First-principles data

We ran DFT (r2SCAN) on a N-on-Al antisite in wurtzite AlN (net spin 1 μB at charge +1 and 0 μB at charge 0) and found that its mass-weighted displacement ΔQ between the charge states (+1/0) is 2.61 amu^½ Å and its largest displacement of an atom between the charge states (+1/0) is 0.64 Å.

We ran harmonic transition-state theory on rev-vdW-DF2 on the surface reaction BBr3_ads → BBr2_ads + Br_ads on single-crystal Mo(111) (remark: this method missed its lab check on barriers; a reactant or product has no intact minimum) and found that its log10 of the forward rate constant in s⁻¹ (200 °C) is 12.5, its log10 of the forward rate constant in s⁻¹ (300 °C) is 12.5, its log10 of the forward rate constant in s⁻¹ (400 °C) is 12.6 and its log10 of the reaction probability per collision from the gas (300 °C) is 0.0.